{"formula": "Hf₄N₃", "sg": "R-3m", "xc": "TM", "calculated energy gap [eV]": 0.0}
{"formula": "Ge₅In₂", "sg": "R-3m", "xc": "HSE06", "calculated energy gap [eV]": 0.0}
{"formula": "SiZr", "sg": "Cmmm", "case": "lattice parameters set to NbSi values", "experiment": "unstrained SiZr (B27, Pnma): band gap = 0 eV (metallic, no gap)", "xc": "LAK", "calculated energy gap [eV]": 0.0}
{"formula": "GaSeS", "sg": "P-1", "xc": "HSE06+D3", "remark": "doubtful", "calculated energy gap [eV]": 1.8}
{"formula": "CsSbTe2", "sg": "R3m", "xc": "PBE0", "calculated energy gap [eV]": 1.7}
{"formula": "AlSbSeZn", "sg": "R3m", "xc": "DD-PBE0", "calculated energy gap [eV]": 0.8}
{"formula": "Co₄NbPt", "sg": "F-43m", "case": "(001) in-plane biaxial strain of +1.5%", "xc": "HSE06", "calculated energy gap [eV]": 0.0}
{"formula": "Ag2CuGeSe4", "sg": "I-4", "xc": "r²SCAN", "calculated energy gap [eV]": 0.0}